Task: estimate the PW91 result for 3C-SiC (F-43m) (remark: doubtful: it includes the strain energy of another functional's geometry).
Answer: relative energy vs. the P63mc polymorph 0.46 meV/atom

Task: estimate the r2SCAN+rVV10 result for zinc-blende SZn (remark: doubtful: it includes the strain energy of another functional's geometry).
Answer: relative energy vs. the P63mc polymorph -1.21 meV/atom

Task: estimate the PBE+D3(BJ) result for 2H-SnS2 (P-3m1).
Answer: relative energy vs. the P63mc polymorph -1.15 meV/atom